Crystal; Symmetry; Case; Functional; Result
ordered In₀.₇₅Ga₀.₂₅N; I-42m; +3% (001) biaxial strain; r²SCAN; "E(ε) − E(0) 11.85 meV/atom; mean in-plane stress σ∥ (positive = tensile) 4.348 GPa"
InAlN2; I-42d; -1.5% uniaxial strain along [001]; BEEF-vdW; "E(ε) − E(0) 1.105 meV/atom; uniaxial stress σ (positive in tension) -1.715 GPa"
MoN2; P-6m2; +1.5% biaxial strain in the (0001) plane; GGA-PBEsol; "E(ε) − E(0) 8.264 meV/atom; mean in-plane stress σ∥ (positive = tensile) 9.384 GPa"
BeHgZn₂S₄; R3m; uniaxially strained by +1.5% along [1-100], zero transverse strain; GGA-PBEsol; "E(ε) − E(0) 1.479 meV/atom; uniaxial stress σ (positive in tension) 1.621 GPa"
MgAg2SiSe4; I-42m; -1.5% uniaxial strain along [001]; r²SCAN; "E(ε) − E(0) 0.561 meV/atom; uniaxial stress σ (positive in tension) -0.474 GPa"
ordered In₀.₅Al₀.₅P; P-4m2; -3% (100) biaxial strain; GFN1-xTB (tight binding); "E(ε) − E(0) 15.97 meV/atom; mean in-plane stress σ∥ (positive = tensile) -3.583 GPa"
ZrSHCl; R3m; +1.2% [1-100] uniaxial strain; rVV10; "E(ε) − E(0) 1.122 meV/atom; uniaxial stress σ (positive in tension) 1.717 GPa"
3R-molybdenum diselenide; R3m; -1.2% (0001) biaxial strain; r2SCAN+rVV10; "E(ε) − E(0) 4.272 meV/atom; mean in-plane stress σ∥ (positive = tensile) -2.770 GPa"
Cu₂CdTiS₄; I-42m; uniaxially strained by -1.5% along [100], zero transverse strain; PET-OMat-S (machine-learned potential); "E(ε) − E(0) 1.286 meV/atom; uniaxial stress σ (positive in tension) -1.366 GPa"
AgPS; Pnma; -1.2% (001) biaxial strain; PET-OMAD-S (machine-learned potential); "E(ε) − E(0) 1.441 meV/atom; mean in-plane stress σ∥ (positive = tensile) -0.954 GPa"
strontium indate; Pnma; +1.6% biaxial (001) strain at constant perpendicular cell length; r²SCAN; "E(ε) − E(0) 6.881 meV/atom; mean in-plane stress σ∥ (positive = tensile) 4.990 GPa"
Ga4P2AsSb; P3m1; +1% uniaxial strain along [1-100]; GFN1-xTB (tight binding); "E(ε) − E(0) 0.538 meV/atom; uniaxial stress σ (positive in tension) 0.764 GPa"